rev-vdW-DF2 run on atomic H adsorbed on Si-terminated tetragonal MoSi2(112) precovered with 7.3 H per nm², surface cell area 1.24 nm² finished: d_min(H–Si), adsorbate H to surface Si = 1.50 Å
r2SCAN+rVV10 run on SiHMe3 adsorbed on bare Si0.5Ge0.5(100), with buckled dimers (p(2×2)), adsorbed without dissociation, 0.82/nm² (remark: one random arrangement of the alloy) finished: d_min(H_ads-Si_surf) = 1.70 Å, largest change in Si-H bond length on adsorption = 0.087 Å, largest change in Si-C bond length on adsorption = -0.020 Å
rev-vdW-DF2 run on atomic H adsorbed on Si-terminated C54-TiSi2(111) precovered with 7.3 Cl per nm², surface cell area 1.36 nm² (remark: the surface itself rearranges; the layer has a lower arrangement that the search missed; may include a further rebuilding of the surface) finished: d_min(H–Si), adsorbate H to surface Si = 1.62 Å, d_min(H–Ti), adsorbate H to surface Ti = 1.89 Å
rev-vdW-DF2 run on monatomic hydrogen adsorbed on the (111) facet of NiSi terminated by both Ni and Si after adsorption of 10.4 silicon atoms per square nanometer, surface cell area 1.16 nm² finished: d_min(H–Si), adsorbate H to surface Si = 1.50 Å
r2SCAN+rVV10 run on SiH4/β-Si3N4(10-10) (clean surface), adsorbed without dissociation, 0.76/nm² (remark: at best metastable, as a reacted form is lower in r2SCAN+rVV10) finished: d_min(H_ads-Si_surf) = 1.76 Å, largest change in Si-H bond length on adsorption = 0.080 Å
rev-vdW-DF2 run on atomic hydrogen adsorbed on molybdenum (110) with silicon preadsorbed at 10.7 atoms/nm², surface cell area 1.12 nm² finished: d_min(H–Si), adsorbate H to surface Si = 1.50 Å